Crystal, Space group, Case, Method, Remark, Result, expt.
BaCu2Al, P6_3/mmc, -, r²SCAN, -, 300 K lattice-scattering resistivity in the basal plane 14.95 μΩ cm; c-axis ρe-ph at room temperature 126.8 μΩ cm; e-ph coupling constant 0.454; mean free path of electrons at room temperature 6.932 nm, -
scandium monotelluride, P4/nmm, -, GGA-PBEsol, -, 300 K lattice-scattering resistivity in the basal plane 27.59 μΩ cm; c-axis ρe-ph at room temperature 126.1 μΩ cm; e-ph coupling constant 0.430; mean free path of electrons at room temperature 4.614 nm, -
BaInAlGe2, P3m1, -, GGA-PBEsol, doubtful, 300 K lattice-scattering resistivity in the basal plane 55.19 μΩ cm; c-axis ρe-ph at room temperature 131.1 μΩ cm; e-ph coupling constant 0.214; mean free path of electrons at room temperature 12.53 nm, -
YNi6P4, P-6m2, -, r²SCAN, -, 300 K lattice-scattering resistivity in the basal plane 43.41 μΩ cm; c-axis ρe-ph at room temperature 24.01 μΩ cm; e-ph coupling constant 0.311; mean free path of electrons at room temperature 5.474 nm, -
AlB2-type ScB2, P6/mmm, -, r²SCAN, -, 300 K lattice-scattering resistivity in the basal plane 8.388 μΩ cm; e-ph coupling constant 0.317; mean free path of electrons at room temperature 13.53 nm, "resistivity = 55 μΩ cm (293 K, approximate, read from a figure)"
ordered Pd2Ge0.5Si0.5, P4mm, fixed Ni4GeSi cell, GGA-PBEsol, -, 300 K lattice-scattering resistivity in the basal plane 12.06 μΩ cm; c-axis ρe-ph at room temperature 15.13 μΩ cm; e-ph coupling constant 0.155; mean free path of electrons at room temperature 26.54 nm, -
ZrCoGe2Si2, R3m, -, r²SCAN, -, 300 K lattice-scattering resistivity in the basal plane 23.39 μΩ cm; c-axis ρe-ph at room temperature 15.52 μΩ cm; e-ph coupling constant 0.278; mean free path of electrons at room temperature 10.26 nm, -
Au5Ag, P-62m, -, r²SCAN, -, 300 K lattice-scattering resistivity in the basal plane 3.657 μΩ cm; c-axis ρe-ph at room temperature 4.129 μΩ cm; e-ph coupling constant 0.227; mean free path of electrons at room temperature 25.52 nm, -
Ti2HfNbRu4, P4/mmm, -, r²SCAN, -, 300 K lattice-scattering resistivity in the basal plane 14.13 μΩ cm; c-axis ρe-ph at room temperature 14.59 μΩ cm; e-ph coupling constant 0.288; mean free path of electrons at room temperature 16.84 nm, -
TaTiCo6, P4/mmm, -, r²SCAN, -, 300 K lattice-scattering resistivity in the basal plane 11.69 μΩ cm; c-axis ρe-ph at room temperature 12.89 μΩ cm; e-ph coupling constant 0.205; mean free path of electrons at room temperature 10.02 nm, -
CaTiPt2Al, I-4m2, -, r²SCAN, -, 300 K lattice-scattering resistivity in the basal plane 50.15 μΩ cm; c-axis ρe-ph at room temperature 81.91 μΩ cm; e-ph coupling constant 0.545; mean free path of electrons at room temperature 2.821 nm, -
SrCu, R-3m, -, GGA-PBEsol, -, 300 K lattice-scattering resistivity in the basal plane 12.51 μΩ cm; c-axis ρe-ph at room temperature 10.50 μΩ cm; e-ph coupling constant 0.147; mean free path of electrons at room temperature 17.99 nm, -
ScPdAg, I4mm, fixed ScAuAg cell, GGA-PBEsol, -, 300 K lattice-scattering resistivity in the basal plane 17.34 μΩ cm; c-axis ρe-ph at room temperature 15.28 μΩ cm; e-ph coupling constant 0.262; mean free path of electrons at room temperature 8.197 nm, -
D019 yttrium trialuminide, P6_3/mmc, -, GGA-PBEsol, -, 300 K lattice-scattering resistivity in the basal plane 24.52 μΩ cm; c-axis ρe-ph at room temperature 11.47 μΩ cm; e-ph coupling constant 0.286; mean free path of electrons at room temperature 10.43 nm, -
Nb2TaMo3, P4mm, -, r²SCAN, -, 300 K lattice-scattering resistivity in the basal plane 5.998 μΩ cm; c-axis ρe-ph at room temperature 9.501 μΩ cm; e-ph coupling constant 0.325; mean free path of electrons at room temperature 12.82 nm, -
Ti2CS, R3m, -, GGA-PBEsol, doubtful, 300 K lattice-scattering resistivity in the basal plane 18.93 μΩ cm; c-axis ρe-ph at room temperature 33.03 μΩ cm; e-ph coupling constant 0.058; mean free path of electrons at room temperature 32.79 nm, "Ti2CS (211 MAX phase, P63/mmc): resistivity = 52 μΩ cm (300 K)"
HfZrCSe, P63mc, on the lattice of HfZrCS, r²SCAN, -, 300 K lattice-scattering resistivity in the basal plane 11.35 μΩ cm; c-axis ρe-ph at room temperature 20.53 μΩ cm; e-ph coupling constant 0.123; mean free path of electrons at room temperature 26.88 nm, -
TaMoCo6, P-6m2, -, GGA-PBEsol, -, 300 K lattice-scattering resistivity in the basal plane 17.36 μΩ cm; c-axis ρe-ph at room temperature 11.52 μΩ cm; e-ph coupling constant 0.215; mean free path of electrons at room temperature 8.377 nm, -
Zr3Mo2, R-3m, fixed Ti3Mo2 cell, GGA-PBEsol, -, 300 K lattice-scattering resistivity in the basal plane 29.78 μΩ cm; c-axis ρe-ph at room temperature 21.29 μΩ cm; e-ph coupling constant 0.948; mean free path of electrons at room temperature 2.971 nm, -
Zr2CuAs4, P-4m2, -, r²SCAN, -, 300 K lattice-scattering resistivity in the basal plane 13.16 μΩ cm; c-axis ρe-ph at room temperature 102.6 μΩ cm; e-ph coupling constant 0.299; mean free path of electrons at room temperature 11.36 nm, -
LaRh2Cu4, I4/mmm, -, r²SCAN, -, 300 K lattice-scattering resistivity in the basal plane 48.79 μΩ cm; c-axis ρe-ph at room temperature 34.50 μΩ cm; e-ph coupling constant 0.545; mean free path of electrons at room temperature 2.918 nm, -
Mg3TiRh4, P4/mmm, -, r²SCAN, -, 300 K lattice-scattering resistivity in the basal plane 6.420 μΩ cm; c-axis ρe-ph at room temperature 6.312 μΩ cm; e-ph coupling constant 0.157; mean free path of electrons at room temperature 20.63 nm, -
VMoN, P31m, fixed TiMoN cell, GGA-PBEsol, -, 300 K lattice-scattering resistivity in the basal plane 78.82 μΩ cm; c-axis ρe-ph at room temperature 59.58 μΩ cm; e-ph coupling constant 0.844; mean free path of electrons at room temperature 1.705 nm, -
In3P2As, P-3m1, -0.5% uniaxial strain parallel to [0001], GGA-PBEsol, -, 300 K lattice-scattering resistivity in the basal plane 29.05 μΩ cm; c-axis ρe-ph at room temperature 27.60 μΩ cm; e-ph coupling constant 0.869; mean free path of electrons at room temperature 4.051 nm, -